{"formula": "C6H10Cl4N4Pt", "sg": "P-1", "case": "pressure: 0.5 GPa", "xc": "HISS", "remark": "doubtful", "average electron effective mass [m_e]": 2.35}